## monoclinic Pu₂AcRb₃S₆ [C2/m]
HSE06 hybrid DFT results
calculated electronic band gap: 2.3 eV

## cubic NiMg₃₁O₃₂ [Pm3̄m]
r²SCAN+U results
rate of change of the band gap with pressure: 10.9 meV/GPa
calculated hydrostatic deformation potential of the gap (dE_g/dlnV): -1.83 eV
B: 168 GPa

## tetragonal WSc₂O₆ [P4₂/mnm]
r2SCAN meta-GGA results
mean Bader atomic volume of scandium: 8.4 Å^3
mean Bader atomic volume of tungsten: 8.6 Å^3
mean Bader atomic volume of oxygen: 13.4 Å^3

## rhombohedral Y₃CeK₄S₈ [R3̄m]
r²SCAN+rVV10 results
electron eff. mass (ab plane): 0.65 m_0
electron mass parallel to the c-axis: 0.81 m_0

## orthorhombic magnesium selenite [Pnma]
r2SCAN meta-GGA results
E(VB) − E(VB−1): 0.17 eV

## Y2MgCrO6 [P-1]
r²SCAN+U results
magnetization M: 0.0 μ_B/atom

## cubic SnCuLi₂ [F4̄3m]
r2SCAN meta-GGA results
mean Bader atomic volume of lithium: 3.6 Å^3
mean Bader atomic volume of copper: 20.9 Å^3
mean Bader atomic volume of tin: 33.2 Å^3

## orthorhombic CuYO₃ [Pnma]
r2SCAN meta-GGA results
b-axis hole effective mass: 2.7 m_0
hole effective mass along c: 2.9 m_0
hole mass along the a-axis: 4.5 m_0

## rhombohedral Mo₃KFr₂F₁₂ [R3̄m]
r²SCAN+U results
Vzz at the Fr nucleus: -6.80 ×10²¹ V/m²
Fr quadrupolar asymmetry parameter ηQ: 0.00
Vzz at the K nucleus: 2.80 ×10²¹ V/m²
K quadrupolar asymmetry parameter ηQ: 0.00
magnitude of the K quadrupole coupling constant: 4.08 MHz
max. NQR freq. (K): 2.04 MHz

## tetragonal RhV₅Ge₂ [P4̄m2]
r2SCAN meta-GGA results
bulk modulus B: 210 GPa

## monoclinic Al₁₁CoY [C2/m]
r2SCAN meta-GGA results
bulk modulus B: 97 GPa

## trigonal Ti₃MnS₆ [P3̄1c]
r2SCAN meta-GGA results
DOS at the Fermi level: 0.44 per eV per atom

## monoclinic AlZnCu₄ [C2/m]
r2SCAN meta-GGA results
remark: metallic, and in good metals electrons carry most of the heat
B/G: 3.72
vl: 5.00 km/s
transverse sound velocity: 2.23 km/s
mean sound speed: 2.51 km/s
Debye temperature (ΘD): 325 K
minimum lattice contribution to the thermal conductivity: 0.99 W/m-K

## YMgPd4In2 [R-3m]
r2SCAN meta-GGA results
per-atom electron population of the occupied Y(4d) states: 2.0
centroid of the occupied Y 4d PDOS (EF = 0): -2.98 eV
per-atom electron population of the occupied Pd(4d) states: 9.4
centroid of the occupied Pd 4d PDOS (EF = 0): -3.22 eV
per-atom electron population of the occupied In(5s) states: 1.2
centroid of the occupied In 5s PDOS (EF = 0): -6.22 eV

## monoclinic Dy₄N₂Te₃ [P2₁/c]
r²SCAN+rVV10 results
remark: 4f levels left out
formation energy relative to the convex hull: 3 meV per atom
ρ: 7.65 g cm⁻³
DFT+SOC formation energy: -1.842 eV per atom

## monoclinic Mo₄Nd₂LiRbO₁₆ [C2/c]
r2SCAN meta-GGA results
ρ: 5.00 g cm⁻³